Computed values

## cuprite (red copper oxide), arsenic substituting for copper, 1 in 16
PBEsol+SOC results
remark: doubtful: the moment doesn't fit the electron count, so bands are partly filled on this k-mesh
total magnetic moment per cell: 0.986 μ_B
largest on-site spin moment: 0.185 μ_B
largest magnitude of the atomic orbital moment μ_L: 0.006 μ_B

## CsSrF3 in Pm-3m, Sc substituting for Sr, 1 in 8
r2SCAN+D3(BJ) results
remark: doubtful: the moment doesn't fit the electron count, so bands are partly filled on this k-mesh
total magnetic moment per cell: 0.741 μ_B
largest on-site spin moment: 0.501 μ_B

## HgIn₂Se₂Te₂ in No. 5, lead substituting for indium (site 1 of 2), 1 in 10
r2SCAN results
remark: doubtful: the moment doesn't fit the electron count, so bands are partly filled on this k-mesh
total magnetic moment per cell: 0.500 μ_B
largest on-site spin moment: 0.078 μ_B

## Ruddlesden–Popper Ba₃Sn₂O₇, bismuth substituting for tin, 1 in 4
MS1 results
remark: doubtful
total magnetic moment per cell: 0.374 μ_B
largest on-site spin moment: 0.080 μ_B

## Cu₂NiSnO₄ in No. 10, cadmium substituting for copper (site 1 of 2), 1 in 8
WC results
remark: doubtful: the moment doesn't fit the electron count, so bands are partly filled on this k-mesh
total magnetic moment per cell: 7.78 μ_B
largest on-site spin moment: 1.514 μ_B

## Co7Ge3Si in P3m1, Fe substituting for Co (next to 6 Co, 2 Ge and 3 Si), 1 in 21
r2SCAN+rVV10 results
total magnetic moment per cell: 19.91 μ_B
largest on-site spin moment: 2.345 μ_B

## lutetium digermanate in No. 12, neutral lutetium monovacancy, 33-atom cell
PBEsol results
total magnetic moment per cell: 3 μ_B
largest on-site spin moment: 0.401 μ_B

## Ca₄IrO₆ in No. 167, sulfur substituting for oxygen, 1 in 24
r2SCAN+D3(BJ)-ATM results
total magnetic moment per cell: 4 μ_B
largest on-site spin moment: 0.529 μ_B

## Pb₃Hf₂TiO₉ in No. 156, niobium substituting for hafnium (site 1 of 2), 1 in 4
TM results
remark: doubtful: the moment doesn't fit the electron count, so bands are partly filled on this k-mesh
total magnetic moment per cell: 0.500 μ_B
largest on-site spin moment: 0.237 μ_B

## CsCdN3O6 in R3, neutral N interstitial, 33-atom cell
r2SCAN results
total magnetic moment per cell: 1 μ_B
largest on-site spin moment: 0.203 μ_B

## hafnium zirconate in No. 109, neutral hafnium monovacancy, 48-atom cell
r2SCAN+D3(BJ)-ATM results
total magnetic moment per cell: 4 μ_B
largest on-site spin moment: 0.785 μ_B

## dibarium titanate in No. 14, rubidium substituting for barium (6-fold site), 1 in 8
r2SCAN results
total magnetic moment per cell: 1 μ_B
largest on-site spin moment: 0.468 μ_B

## KSbP2O8 in R-3, N substituting for O (4-fold site), 1 in 32
PBEsol results
total magnetic moment per cell: 1 μ_B
largest on-site spin moment: 0.529 μ_B

## CsLaSTe in No. 160, neutral cesium monovacancy, 28-atom cell
vdW-DF-C09 results
remark: doubtful
total magnetic moment per cell: 0.143 μ_B
largest on-site spin moment: 0.019 μ_B

## MgCdHgTe3 in P-4m2, V substituting for Cd, 1 in 4
PBEsol results
remark: doubtful: the moment doesn't fit the electron count, so bands are partly filled on this k-mesh
total magnetic moment per cell: 2.795 μ_B
largest on-site spin moment: 2.329 μ_B

## Na₂TlFeO₄ in No. 10, neutral oxygen monovacancy (6-fold site), 32-atom cell
MVS results
total magnetic moment per cell: 0.000 μ_B
largest on-site spin moment: 4.110 μ_B